Simulation summary

r2SCAN with a full core hole gives an O atom (neighbours Ga at 1.89 Å (which has 5 O), In at 2.13 Å (5 O), In at 2.14 Å (6 O)) in amorphous indium-gallium oxide (1:1 In:Ga) (defect-free, quenched sample 4, 1 eV broadening, energy scale calibrated to ZnO's measured peak) (remark: such values missed their lab check; a learned potential made the glass) an onset of the O K-edge absorption (where the cross-section reaches 0.25 Mb) of 531.43 eV, a centroid of the O K-edge absorption (over 528 to 548 eV) of 538.46 eV, a peak energy of the O K-edge absorption (1st of 3 peaks) of 533.4 eV, a peak energy of the O K-edge absorption (2nd of 3 peaks) of 535.6 eV and a peak energy of the O K-edge absorption (3rd of 3 peaks) of 541.6 eV.